Simulation summary

Task: estimate the PET-OMat-S (machine-learned potential) result for KFeHf₂O₆ (Amm2) (remark: not the ground state).
Answer: bulk modulus 133 GPa

Q: What does rigid-ion Morse (force field) give for Zn2CrAl3O8 (R-3m)?
A: The bulk modulus is 218 GPa.

Task: estimate the DFT-HSE06 result for NbNiMo4 (Cmmm) (on the lattice of NbWMo4).
Answer: bulk modulus 194 GPa

Q: What does Stillinger-Weber (force field) give for ordered Hg₀.₇₅Zn₀.₂₅Se₀.₅Te₀.₅ (R3m)?
A: The bulk modulus is 49 GPa.